Simulation summary

RbTlI$_2$ (11$\bar{2}$0) surface [R3m], 9.8 Å thick film by DFT-HSE06 => electron affinity 1.9 eV
CaTlI$_3$, substitutional Pb on the Tl site in a sheet, 1-in-6 replacement by DFT-PBEsol => electron affinity 3.2 eV
BaTeO$_4$ (001) surface [P2$_1$/c], 13.5 Å thick film by LAK => electron affinity 2.3 eV
SnGe$_4$Si (010) surface [Cm], hydrogen-terminated film, 4.1 Å thick by HSE12s => electron affinity 2.7 eV